[r²SCAN] HgAu₂F₈ in P4/mcc, no. 124: average self-force constant of Hg = 135 N/m, average self-force constant of Au = 559 N/m, average self-force constant of F = 143 N/m
[r²SCAN] BaCaZnF6 in Imma: largest ωLO among the polar modes = 481 cm^-1
[r2SCAN+U] 6H-A Ba₃NiSb₂O₉ (remark: without LO-TO splitting): ω_max(Γ) = 761 cm^-1
[r²SCAN] La₆CrGe₂S₁₄ in P1, no. 1: ΔHf = -1.9 eV per atom
[r2SCAN+rVV10] Li₂SnSe₃ in Cc, no. 9: NN Sn–Se separation = 2.48 Å, NN Li–Se separation = 2.49 Å
[r²SCAN] monoclinic CuF₂, at a temperature of 300 K: median vg of heat-carrying phonons along the κ_max direction = 2.2 km/s, median phonon lifetime (heat-carrying modes, κ_max direction) = 3.6 ps
[r²SCAN] ZnSc₂GeO₆ in R3, no. 146: n (E ⊥ c) = 2.084, nc = 2.036
[r2SCAN + spin-orbit coupling] CaRh₂O₄ in Fd3̄m, no. 227 (remark: The undoped crystal's own electrons and holes change the coefficient by 10 μV/K or more up to 10¹⁸ per cm³ at 900 K, and the second set's often at heavier doping and lower temperature too. Those values hang on the gap, and on giving electrons and holes the same relaxation time. r2SCAN usually makes a gap too narrow. HSE06 gives these bands a gap of 3.12 eV): ni at 900 K = 5.6e+16 cm⁻³